At the r²SCAN level, tetragonal ZrPdSb2 [P4/nmm] shows a stiffness matrix element C11 of 151 GPa, a stiffness matrix element C12 of 85.7 GPa, a stiffness matrix element C13 of 86.4 GPa, a stiffness matrix element C33 of 137 GPa, a stiffness matrix element C44 of 46.3 GPa and a stiffness matrix element C66 of 50.4 GPa. At the r2SCAN+rVV10 level, trigonal Sb3Te2S [P-3m1] shows a stiffness matrix element C11 of 87.1 GPa, a stiffness matrix element C12 of 22.8 GPa, a stiffness matrix element C13 of 20.7 GPa, a stiffness matrix element C33 of 26.8 GPa, a stiffness matrix element C44 of 19.0 GPa and a stiffness matrix element C14 of 10.6 GPa.